Simulation summary

Task: estimate the PBEsol result for grain-boundary diffusion of W along the (11-22)[1-100] symmetric tilt boundary of hcp Ru (remark: the same calculation in r2SCAN missed its lab check).
Answer: energy change on segregation from the lowest-energy site in bulk Ru (negative if energetically favourable) -0.18 eV